When the reaction O-WF5* + AlEt3 → O-WEtF4* + AlEt2F (ligand swap with a co-reactant; following O-H* + WF6 → O-WF5* + HF; the grafted W is bonded to one O of the surface) on α-cristobalite SiO2(101) with 4.9 single silanols per nm² (1.63 nm² cell) is calculated with rev-vdW-DF2//r²SCAN+rVV10 (remark: not checked against measurements; the saddle covers only part of the step), the activation energy from the adsorbed state is 0.50 eV, the TS energy vs. separated reactants is -0.59 eV, the Ea,rev (from adsorbed products) is 1.20 eV and the overall activation energy, largest rise from any state to a later one, with desorption included is 1.33 eV.

We ran HSE06 on r²SCAN geometries on an O atom (bonded to 1 In, 1 Ga and 1 Zn at 1.86 to 2.11 Å) in glassy InGaZnO4 (quenched sample no. 8, free of defects) (remark: such values missed their lab check; a learned potential made the glass) and found that its ¹⁷O quadrupole coupling constant (C_Q) is 4.55 MHz.